compound  case  theory  remark  result
β-N4Si3  H interstitial, charge 0, spin 1/2, about C3h symmetry, nucleus: Si with 4 N at 1.73 to 1.74 Å, 2.68 Å from the atom with the most spin, mean of 3 alike  HSE06  this charge is never the stable one; the isotropic part lacks core polarization  Fermi-contact hyperfine coupling a for silicon-29 -2.45 MHz; b(²⁹Si) (A∥ = a + 2b) -0.49 MHz
bcc W(110) / L12 Al3Sc(111) junction  listed from the bottom up, matched at 12:3 surface cells, strained by up to 2.6%, close-packed rows parallel  PBEsol+SOC + Landauer transport  the same calculation in r2SCAN missed its lab check on sharp joins of pure metals; an idealized interface  RA 2.43 fΩ m²; mean electron reflectance for upward incidence from the lower W 66.1 %; average reflection probability of electrons arriving from the overlying Al3Sc 55.0 %; area-normalised Landauer conductance, G/A 0.2495 ×10¹⁵ S/m²
reaction of F⁻ with the Si(SiH3)3–Br cluster model of halogen-etched Si that breaks the Si–Br bond in water  3 further explicit waters, etchant at 1 mol/L, associative path  ωB97M-V/C-PCM//B3LYP-D4  this method missed its lab check; rough, as its top isn't a saddle  activation free energy at 25 °C (largest rise from the reactants or any earlier minimum) 44.3 kJ/mol; base-10 logarithm of the per-bond Eyring rate in s⁻¹ at 25 °C and an etchant concentration of 1 mol L⁻¹ 5.0
the gas-phase reaction Ru(hfac)2(CO)2 → Ru(hfac)2(CO) + CO  hfac: hexafluoroacetylacetonate  rev-vdW-DF2//PBE0-D3(BJ)  the same calculation in ωB97M-V missed its lab check  enthalpy of reaction at 298 K 195.4 kJ/mol